Compound & Case & Theory & Remark & Result \\
\hline
monoclinic ZrO$_{2}$ & Te at the O position (Te$_\text{O}$), charge +1, spin 1/2, on the O site with 3 Zr at a mean 2.09 Å, about C1 symmetry, nucleus: Zr with 6 O at 2.04 to 2.31 Å and 1 Te at 2.71 Å, 2.71 Å from the atom with the most spin & r²SCAN on HSE06 geometries & this charge is never the stable one; the isotropic part is numerically unsure by about 3 MHz; the isotropic part lacks core polarization; in a test radical the isotropic part was over 25% off the all-electron value & a$_{iso}$(⁹¹Zr) -61.0 MHz \\
amorphous WO3 & reaction W-O + HCl → W-Cl + H-O of one molecule with one W-O bond, at one 1.81 Å bond picked as typical, with the attacked W bonded to 4 O, and the leaving O to 2 W at an angle of 124° to the bond & r²SCAN+rVV10 & a learned potential made the glass; its cells are open ones, with large voids & computed electronic gap of the cell at k = 0 before the gas molecule enters 2.59 eV; computed cell bandgap at the Γ point with the molecule adjacent, prior to reaction 2.61 eV \\